Calculated properties

When CuBr [P63/mmc] is calculated with GFN1-xTB (tight binding), the relative energy E_rel (reference: Pa-3 structure) is 57.19 meV atom⁻¹.
When hexagonal MnTe2 [P63/mmc] is calculated with revPBE (remark: doubtful: it includes the strain energy of another functional's geometry), the relative energy E_rel (reference: Pa-3 structure) is 0.09 meV atom⁻¹.
We ran PW91 on orthorhombic HfO2 [Pbcn] (remark: doubtful: it includes the strain energy of another functional's geometry) and found that its relative energy E_rel (reference: Pa-3 structure) is -127.8 meV atom⁻¹.
We ran rigid-ion Morse (force field) on α-PbO2-type O2Sn [Pbcn] and found that its relative energy E_rel (reference: Pa-3 structure) is -109.0 meV atom⁻¹.
When HAlO2 [Pmn21] is calculated with DFT (PBE), the relative energy E_rel (reference: Pa-3 structure) is -146.7 meV atom⁻¹.
When orthorhombic F2Mg [Imma] (initial structure: Imma) is calculated with PET-MAD-S 1.6+D3(BJ) (machine-learned potential), the relative energy E_rel (reference: Pa-3 structure) is 140.1 meV atom⁻¹.
When CuS2 [Pnnm] is calculated with r2SCAN+D3(BJ) (remark: doubtful: it includes the strain energy of another functional's geometry), the relative energy E_rel (reference: Pa-3 structure) is -0.92 meV atom⁻¹.
We ran SevenNet-l3i5 (machine-learned potential) on trigonal Bi2Pt [P-3m1] (starting from the P-3m1 structure) and found that its relative energy E_rel (reference: Pa-3 structure) is 31.98 meV atom⁻¹.